Computed values

## a parallel bilayer of ZrS2 on H-MoTe2 in AbA CaB stacking, sites lettered from the bottom, anions in capitals, strained to a common lattice
rev-vdW-DF2 results
remark: not checked against measurements; rough, as the gap is nearly or fully closed; sensitive to the choice of valence shells
stacking energy referenced to AbA BcA: 35.67 meV per unit cell
interlayer distance between facing atomic planes: 3.275 angstrom